Simulation summary

We ran DFT-LDA on an antiparallel bilayer of WSi2N4 midway between AbBcBbA BaAcAaB and AbBcBbA CbBaBbC stacking (sites lettered from the bottom, anions in capitals) (remark: not checked against measurements) and found that its energy relative to AbBcBbA BaAcAaB stacking is 32.62 meV per unit cell and its interlayer spacing d (between the facing atomic planes) is 3.117 angstrom. We ran r2SCAN+rVV10 on an antiparallel bilayer of WSi2N4 on MoSi2N4 in AbBcBbA CbBaBbC stacking (sites lettered from the bottom, anions in capitals, strained to a common lattice) (remark: not checked against measurements) and found that its energy relative to AbBcBbA BaAcAaB stacking is 39.96 meV per unit cell, its interlayer spacing d (between the facing atomic planes) is 3.122 angstrom, its potential step (top vacuum minus bottom vacuum) is 0.9 mV, its interlayer shear mode (SM) frequency for rigid layers is 9.1 cm-1, its rigid-layer LBM frequency is 28.8 cm-1 and its interlayer charge transfer (electrons moved from the lower to the upper layer) is -0.03 ×10¹² cm⁻².